At the LAK ΔSCF on r2SCAN geometries level, a Zn atom (with a share of the trapped electrons; neighbours O at 1.91, 2.12 and 2.13 Å; nearest metal Zn at 2.39 Å; 4.11 Å from the defect) at interstitial H (charge -1; as a hydroxyl; nearest metals Zn at 2.3 Å, Zn at 2.4 Å, Zn at 2.8 Å, Zn at 2.8 Å and In at 2.8 Å) in a-InGaZnO (In:Ga:Zn = 5:1:6) (remark: not checked against measurements; a learned potential made the glass; it may ionize in a larger cell; metals trap two of the electrons, and in HSE06 such forms are almost never as stable as charge +1; includes a lasting rearrangement of the glass; without the cell's charged background, about 0.2 eV higher per unit of positive charge) shows a Zn 2p binding energy relative to the average for zinc in the defect-free film of 0.31 eV.
At the LAK ΔSCF on r2SCAN geometries level, a Zn atom (neighbours O at 1.92, 1.92, 1.97 and 2.07 Å; nearest metal Zn at 2.92 Å) in amorphous InGaZnO4 of low density (5.24 g/cm³) (defect-free, quenched sample 5) (remark: not checked against measurements; a learned potential made the glass) shows a Zn 2p binding energy relative to the average for zinc in the defect-free film of -0.29 eV.
At the HSE06 ΔSCF on r2SCAN geometries level, a Zn atom (neighbours O at 1.94, 1.96 and 2.09 Å; H at 1.75 Å; nearest metal In at 3.02 Å; 1.75 Å from the defect) at an O vacancy holding one H (charge +1; as H on metal; the missing O was bonded to 1 In and 2 Zn; nearest metals Zn at 1.8 Å, In at 2.0 Å, Zn at 3.0 Å, Zn at 3.1 Å and Ga at 3.1 Å) in a-InGaZnO (In:Ga:Zn = 1:1:4) (remark: not checked against measurements; a learned potential made the glass; without the cell's charged background, about 0.2 eV higher per unit of positive charge) shows a Zn 2p binding energy relative to the average for zinc in the defect-free film of 0.36 eV.
At the HSE06 ΔSCF on r2SCAN geometries level, a Zn atom (with a share of the trapped electrons; neighbours O at 1.95, 1.97 and 2.16 Å; nearest metal Zn at 2.55 Å; 1.59 Å from the defect) at an O vacancy (charge 0; the missing O was bonded to 4 Zn; nearest metals Zn at 1.6 Å, Zn at 1.7 Å, Zn at 1.7 Å, Zn at 1.9 Å and Zn at 3.7 Å) in Ga-Zn-O in the amorphous phase (Ga:Zn at. ratio 1:5) (remark: not checked against measurements; a learned potential made the glass) shows a Zn 2p binding energy relative to the average for zinc in the defect-free film of 0.26 eV.
At the LAK ΔSCF on r2SCAN geometries level, a Zn atom (neighbours O at 1.94, 2.00 and 2.09 Å; H at 1.54 Å; nearest metal Ga at 3.03 Å; 1.54 Å from the defect) at interstitial H (charge -1; as H on metal; nearest metals Zn at 1.5 Å, Ga at 2.1 Å, In at 2.6 Å, In at 3.2 Å and Ga at 3.5 Å) in a-InGaZnO (In:Ga:Zn = 2:1:1) (remark: not checked against measurements; a learned potential made the glass; usually not the lowest form at this charge; without the cell's charged background, about 0.2 eV higher per unit of positive charge) shows a Zn 2p binding energy relative to the average for zinc in the defect-free film of 0.08 eV.
At the HSE06 ΔSCF on r2SCAN geometries level, a Zn atom (neighbours O at 1.84, 1.86 and 2.16 Å; nearest metal Ga at 2.82 Å; 2.75 Å from the defect) at an O vacancy (charge +2; the missing O was bonded to 2 In and 2 Zn; nearest metals In at 2.0 Å, In at 2.2 Å, Zn at 2.7 Å, Zn at 3.2 Å and Zn at 3.7 Å) in a-InGaZnO (In:Ga:Zn = 1:3:2) (remark: not checked against measurements; a learned potential made the glass; without the cell's charged background, about 0.2 eV higher per unit of positive charge) shows a Zn 2p binding energy relative to the average for zinc in the defect-free film of 1.27 eV.
According to HSE06 ΔSCF on r2SCAN geometries, a Zn atom (neighbours O at 1.94, 1.94 and 1.98 Å; H at 1.62 Å; nearest metal Zn at 2.88 Å; 1.62 Å from the defect) at interstitial H (charge -1; as H on metal; nearest metals Zn at 1.6 Å, Ga at 1.9 Å, Zn at 2.3 Å, Ga at 2.8 Å and Ga at 3.0 Å) in a-InGaZnO (In:Ga:Zn = 2:3:1) (remark: not checked against measurements; a learned potential made the glass; usually not the lowest form at this charge; without the cell's charged background, about 0.2 eV higher per unit of positive charge) has a Zn 2p binding energy relative to the average for zinc in the defect-free film of -0.11 eV.
According to r2SCAN ΔSCF, a Zn atom (neighbours O at 1.88, 2.00 and 2.01 Å; H at 1.65 Å; nearest metal Zn at 2.70 Å; 1.65 Å from the defect) at interstitial H (charge -1; as H on metal; nearest metals Zn at 1.6 Å, In at 1.9 Å, Zn at 2.7 Å, Zn at 2.8 Å and Zn at 2.8 Å) in In-Zn-O in the amorphous phase (In:Zn at. ratio 1:2) (remark: not checked against measurements; a learned potential made the glass; the structure isn't a minimum in HSE06; usually not the lowest form at this charge; without the cell's charged background, about 0.2 eV higher per unit of positive charge) has a Zn 2p binding energy relative to the average for zinc in the defect-free film of 0.29 eV.